Calculated properties

With r2SCAN+rVV10, we obtain for the band of the symmetric N-H stretch of NH2 bonded to Hf (one mode per cell) at the reacting site after the step O-HfBr3* + NH3 → O-HfBr2(NH2)* + HBr (earlier: HfBr4 binds at O-H and loses Br as HBr) on SiO2(101) (α-cristobalite, 4.9 single silanols/nm²) (1.6 nm² cell) (remark: such values missed their lab check in r2SCAN+rVV10; the product may have lower forms) a harmonic frequency of 3477 cm^-1, an anharmonic wavenumber estimated from a Morse potential of 3320 cm^-1 and a harmonic frequency with H replaced by D of 2514 cm^-1.